DFT results

ωB97M-V//ωB97X-D3(BJ) predicts that the reaction RuCl(NH2)(g) → RuCl(g) + NH2(g) (remark: not checked against measurements) has a bond cleavage energy at 0 K of 2.91 eV. r²SCAN-D4/SMD//B3LYP-D4 predicts that the aqueous cleavage of the Si-Cl bond of Si(SiH3)3-Cl (a cluster model of silicon after a halogen's etch) by acid hydrolysis with H3O⁺ (3 further explicit waters, etchant at 1 mol/L, associative path) (remark: this method missed its lab check; probably too high, as the hydronium must stay beside the bond) has a relative Gibbs energy of the pre-reactive complex (25 °C, separated reactants as zero) of 34.6 kJ/mol, a Gibbs energy of the addition intermediate at 25 °C measured from the isolated reactants of 65.1 kJ/mol, a free-energy change from the separated reactants to the second transition state (Si–Cl bond scission accompanied by hydrogen transfer) at 25 °C of 75.0 kJ/mol and a G(product complex) − G(separated reactants) at 25 °C of 52.8 kJ/mol. r²SCAN+rVV10 gives a surface Ru atom (bonded to 9 Ru, and to Cl of the adsorbate; 1.2 Å below the adsorbate-free surface's top heavy atom; one of 2 alike) beside intact adsorbed MoCl5 on Ru(0001), with a quarter layer of O in hcp hollows (2×2) (coverage 0.99 per nm²) (remark: at best metastable, as a reacted form is lower) a min. Ru-Ru bond distance of 2.59 Å, a largest bond length d(Ru–Ru) of 2.73 Å and a length of the Ru-Cl bond to the adsorbed species of 2.43 Å. optB88-vdW//rev-vdW-DF2 gives the SiF2 adsorbate on the Ni/Si-terminated NiSi(111) facet (remark: the same calculation in rev-vdW-DF2 missed its lab check; some starts fell apart, so it may be short-lived) an adsorbate binding energy (negative = attractive) of -2.08 eV and an E_form (ref. HF(g), SiH4(g), H2(g)) of -3.27 eV. r²SCAN+rVV10 gives H2S on clean Cu(111) (molecular adsorption, coverage 1.14 nm⁻²) an adsorbate charge state from Bader charge analysis (net charge, electron gain negative) of 0.10 e and a work function shift upon adsorption of -0.72 eV. DFT-LDA predicts that zb-AlN:Mg,Sn with Mg on 4.17% and Sn on 4.17% of cation sites (relaxed lattice parameters and positions (zero stress), one Al44Mg2Sn2N48 SQS, no configurational averaging) (remark: not checked against measurements) has an E − Ewz of 52.6 meV per formula unit. DFT (PBEsol) predicts that wurtzite AlN with La on 8.33% of the cation sites ((0001) film at +2% biaxial strain, one quasi-random Al44La4N48 cell, single domain) (remark: the same calculation in r2SCAN+rVV10 missed its lab check) has an effective d33 of a film clamped by its substrate, along the film normal of 7.75 pm/V. r2SCAN meta-GGA predicts that an O atom (bonded to 1 In and 2 Ga; 3.03 Å from the defect) at interstitial H (charge +1; as a hydroxyl; nearest metals Ga at 2.4 Å, Zn at 2.5 Å, Ga at 2.7 Å, Ga at 3.4 Å and Zn at 3.5 Å) in amorphous InGaZnO4 of low density (5.24 g/cm³) (remark: not checked against measurements; a learned potential made the glass; without the cell's charged background, about 0.2 eV higher per unit of positive charge; with the core hole its sign may differ) has an initial-state O 1s core-level binding energy shift relative to the O average in the defect-free film of 0.14 eV and an initial-state chemical shift of the O 1s XPS binding energy from the same atom's defect-free value of -0.03 eV. r²SCAN+rVV10 gives the reaction C5H13O3Si* + H* → C5H14O3Si at a full inhibitor layer of trimethoxy(propyl)silane (bound by Si(nPr)(OMe)3 + H* → SiC5H13O2* + CH4O; 2.8 per nm²) on a-SiO2 with a surface OH coverage of 4.1 per nm² (lateral cell area: 1.45 nm²) (remark: this method missed its lab check on layers' densities and losses; a higher saddle may lie on the way; one patch of a glass that a learned potential made; the slab has a lower form) a ΔE‡ of 3.66 eV. DFT (PBEsol) gives randomly placed Ir atoms on Al sites in IrAl3 [P63/mmc] (defect-to-lattice-site ratio 6.2:100, corresponding to 8% of the aluminum positions) (remark: the perfect host distorts too; many defects may have changed form on relaxing) a density of states at the Fermi level of 0.25 states/(eV atom). DD-r²SCAN predicts that Co at the Al position in AlN (ground-state structure at each charge state q) (remark: not checked against measurements) has a lowest diagonal component of the elastic dipole tensor in its principal axes, for charge state -1 and a Fermi level at the valence band edge (positive if it swells the crystal) of -0.2 eV, an elastic dipole tensor, middle principal component, q = -1, EF at VBM, positive if the defect expands the lattice of 9.8 eV and a P1 in the -1 charge state for EF = Ev (elastic dipole principal values ordered P1 ≥ P2 ≥ P3, positive for dilatation of the crystal) of 9.8 eV. r²SCAN+rVV10 predicts that wurtzite GaN doped with 50% Y on the cation sites (fully relaxed, single Ga24Y24N48 SQS, single domain) has a clamped-ion piezoelectric constant e33 of -0.61 C m⁻², a piezoelectric tensor component e33, internal-displacement contribution of 3.17 C m⁻² and a C33 at fixed internal atomic coordinates of 296 GPa. r²SCAN+rVV10 predicts that tricarbonyl(1,3-cyclohexadiene)ruthenium adsorbed on bare Mo(110) (1.12 nm² cell) has an adsorption energy for molecular (undissociated) adsorption, negative if favourable of -5.62 eV. PBEsol (partly with r²SCAN force constants) + T-matrix and Boltzmann transport predicts that Ga at the B position in cubic BAs [F-43m] (uncharged) (remark: the same calculation in r2SCAN missed its lab check) has a κL at 300 K with 1 × 10¹⁷ defects/cm³ of 1240 W m⁻¹ K⁻¹, a phonon thermal conductivity at 300 K and a defect density of 1 × 10¹⁸ cm⁻³ of 1090 W m⁻¹ K⁻¹, a lattice thermal conductivity κl (300 K, 1e19 defects/cm³) of 570 W m⁻¹ K⁻¹, a κL at 300 K with 1 × 10²⁰ defects/cm³ of 176 W m⁻¹ K⁻¹ and a lattice thermal conductivity (LTC) with 1 × 10^21 defects/cm^3 at T = 300 K of 61.3 W m⁻¹ K⁻¹. ωB97M-V//r²SCAN+rVV10 gives Al(NMe2)3 adsorbed on fluorinated α-Al2O3(0001), with 15.3 bridging F per nm² (coverage 0.73 per nm², intact) (remark: not checked against measurements; counts from the monomer, though the vapour can be largely dimers) an electronic adsorption energy ΔE_ads, exothermic negative of -0.69 eV. rev-vdW-DF2//r²SCAN+rVV10 gives an inhibitor layer of butylphosphonic acid (bound by BuPO3H2 → PC4H10O3* + ½ H2) on bare Co(0001) (1.47 nm² cell) (remark: r2SCAN+rVV10 missed its lab check on layers' densities and losses) a saturation coverage, until sites run out or further molecules gain over 1.4 eV less than the first of 5.4 molecules per nm². HSE06 on r²SCAN geometries predicts that a Ga atom (bonded to 5 O; 3.04 Å from the defect) at an O vacancy holding one H (charge -1; as H on metal; the missing O was bonded to 3 Ga; nearest metals Ga at 1.3 Å, Ga at 2.0 Å, Ga at 2.4 Å, Ga at 3.0 Å and Ga at 3.5 Å) in a-Ga-Zn-O (cation ratio Ga:Zn = 5:1) (remark: such values missed their lab check; a learned potential made the glass; metals trap two of the electrons, and in HSE06 such forms are almost never as stable as charge +1) has a quadrupole interaction constant C_Q of the ⁷¹Ga nucleus of -23.1 MHz. r2SCAN meta-GGA gives the (001) face of AlTi [P4/mmm] (L10 structure, 16.2 Å slab, relaxed in the 1×1 cell, cut between atomic planes 2.03 Å apart, with Ti outermost on one side and Al on the other, on the side cut with Ti outermost, for the outermost Ti atom) (remark: r2SCAN probably overstates the clean faces' magnetism) an outward displacement from the ideal bulk position of -0.07 Å, an in-plane displacement from the bulk position of 0.00 Å, a Bader charge of 0.43 e, a minimum Ti-Al distance of 2.795 Å and a local magnetic moment of 0.86 Bohr magnetons. r²SCAN+rVV10 gives HCl/hydroxylated In2O3(111) (bixbyite, 3.4 HCl per nm² adsorbed on a surface with 3.4 bridging OH per nm²) (lateral cell area of 1.78 nm²) (remark: a rebuilt layer, which a real surface needn't reach; from a provisional projection) an initial-state average ICOHP of the back bonds to In left unbroken, for surface O that gains 1 added H neighbours of -3.93 eV and a back-bond strength as mean ICOHP after modification, intact O–In bonds of surface O bonded to 1 added H of -2.85 eV. r2SCAN meta-GGA gives Al_Si in the TiN(001)/a-SiO2/TiN(001) stack with 1.7 excess O per nm² (distance to the outermost electrode plane 10.4 Å, interface 2, in am-SiO2, coordination 4 O, sheet density 8.6×10¹³ cm⁻²) (remark: one site in one model) a charge state at the electrode Fermi level of -1 e, an electron transfer to the electrode from the defect (QTAIM/Bader), number of electrons of -0.48, a net Bader charge of the Al atom of 2.60 e and a d(Al–O), shortest bond of the Al atom of 1.72 Å. r2SCAN meta-GGA gives Te at the O position in baddeleyite-type HfO2 (4-fold Hf-coordinated O site, mean distance 2.20 Å, total magnetic moment 0 μB for q = +6 and 1 μB for q = +5) (remark: it has rearranged away from the named sites; one charge is never the lowest (negative U); an unsure charge correction; one vibration describes it poorly; such values missed their lab check) a S (q = +6, from the q = +5 geometry) of 27, an effective phonon energy at charge +6, +6/+5 configuration coordinate of 42 meV, a S (q = +5, from the q = +6 geometry) of 69, an effective phonon energy at charge +5, +6/+5 configuration coordinate of 30 meV and a spectral width of the emission at T = 0 K (e⁻ capture, initial q = +6) of 0.43 eV. spin-polarized r²SCAN+rVV10 on geometries relaxed without spin predicts that the Pt(111)/wz-Al0.67Sc0.33N(0001)/Pt(111) heterostructure under short-circuit conditions (8 cation planes thick, ordered alloy with zigzag chains of the rarer cation, fcc Pt strained to fit the film, abrupt single-domain model, with 1/3 N removed and 1/3 O added for each outermost cation at its top interface, polarized toward the top interface) (remark: not checked against measurements; includes any change in the interface's reconstruction) has an energy change from the stoichiometric interface (relative to N2 and O2 at 0 K, uncorrected) of -3.62 eV per N replaced. harmonic transition-state theory on rev-vdW-DF2 gives CH2NH* → CHNH* + H* on the Si-terminated CoSi2(111) surface (remark: this method missed its lab check on barriers) a log10(kf/s⁻¹) at 200 °C of 4.5, a log10(kf/s⁻¹) at 300 °C of 6.0, a log10(kf/s⁻¹) at 400 °C of 7.2, a log10 kb (s⁻¹ per site, unit coverages) at 300 °C of 6.0 and a log10 of the fraction of gas-phase collisions with the surface that lead to reaction at 300 °C of 0.0. r²SCAN+rVV10 gives strontium-doped HfO2 in the polar Pca2_1 phase, Sr on 3.12% of cation sites with compensating V_O on 1.56% of O sites ((001) film with εxx = εyy = -2% in the film plane, one Hf31SrO63 SQS supercell, homogeneous reversal, former spacer layers carrying the polarization afterwards and former polar layers acting as spacers) an average volume per cation in the transition-state structure of 32.48 Å3 and a theoretical energy band gap (at the transition state) of 4.5 eV. B2GP-PLYP-D3(BJ)//ωB97X-D3(BJ) predicts that the gas-phase ion-pair formation e⁻ + AlMe(SH) → AlMe⁺ + SH⁻ + e⁻ (remark: not checked against measurements) has a 0 K thermochemical threshold energy of 8.07 eV. LDA on r²SCAN+rVV10 geometries gives the Ru/o-Hf0.5Zr0.5O2/Ru stack in short circuit ((111)-oriented Pca2_1 film, (0001)-oriented metal) (6 cation planes thick, ordered alloy, hcp Ru strained to fit the film, abrupt single-domain model, polarization counted from cubic fluorite, with Si in place of all the outermost cations at its top interface, polarized toward the top interface) (remark: not checked against measurements; the film became distorted at an interface) an electric field across the film thickness (negative when opposing the polarisation) of 2.7 MV/cm. CCSD(T)//ωB97X-D3(BJ) predicts that gaseous SiFCl2I (name: dichlorofluoroiodosilane) has a VIE of 10.35 eV and an ionization energy (adiabatic) of 9.92 eV. PBEsol on r²SCAN+rVV10 geometries predicts that the perovskite polymorph of BaTiO3 ((001) layer strained to match the SrRuO3 lattice in plane, P4mm symmetry, referred to pseudocubic axes a ≤ b) (remark: this method missed its lab check) has an a-axis high-frequency permittivity ε∞ of 6.29, a b-axis optical permittivity of 6.29 and a cc component of the high-frequency dielectric tensor ε∞ of 5.35. LAK on r²SCAN geometries predicts that an H atom (of a hydroxyl; nearest O at 0.986 and 1.85 Å; its O has Zn at 2.04 Å (which has 4 O), In at 2.19 Å (6 O), In at 2.33 Å (5 O)) at interstitial H (charge -1; as a hydroxyl; nearest metals Zn at 2.5 Å, In at 2.7 Å, Ga at 2.8 Å, In at 2.8 Å and In at 3.0 Å) in amorphous InGaZnO_x (In/Ga/Zn molar ratio 1/3/2) (remark: such values missed their lab check, which had only other elements; a learned potential made the glass; metals trap two of the electrons, and in HSE06 such forms are almost never as stable as charge +1; includes a lasting rearrangement of the glass) has a ²H quadrupole coupling C_Q (eQV_zz/h) of 0.229 MHz and an asymmetry parameter η of the electric field gradient tensor of 0.03. rev-vdW-DF2 gives CH2C* → CHC* + H* on the Si-terminated Mo3Si(110) surface (remark: not checked against measurements) a reaction energy E_rxn, non-interacting separate adsorbates of 0.57 eV. rev-vdW-DF2 gives ligand detachment from adsorbed Ir(cyclo[CCHCHCHCH])(cod) to form Ir(cod)* and cyclo[CCHCHCHCH]* on Ir(111) (cod: 1,5-cyclooctadiene) (remark: this method puts whole depositions too far uphill) a reaction energy E_rxn, non-interacting separate adsorbates of 0.53 eV. r²SCAN+rVV10 predicts that the reaction Si-H* + SiCl4 → Si-SiCl3* + HCl (ligand exchange on a hydrogen-ended surface) on Si(100)-(2×1), with one H on each dimer atom (1.18 nm² cell) has a R(H-Cl) in the transition-state geometry, new bond of 1.97 Å, a transition-state interatomic distance of the Si–Si bond made in the reaction of 2.77 Å, a transition-state interatomic distance of the Si–H bond broken in the reaction of 1.76 Å, a transition-state interatomic distance of the Si–Cl bond broken in the reaction of 3.04 Å and a lower bound on the TS imaginary frequency of 458 cm^-1.